At the PET-OMat-S+D3(BJ) (machine-learned potential) level, a neutral vacancy on the Sb sublattice in rhombohedral Sb$_{2}$S$_{3}$ (diantimony trisulfide) in #166 (+1.5% biaxial (0001) strain, 35-atom supercell, S-rich conditions) shows a formation enthalpy of 0.65 eV. According to PBEsol, Ga substituting for Ge in monoclinic GeO$_{6}$Si$_{2}$ in #5 (1 out of 4) has a substitutional energy of 2.12 eV.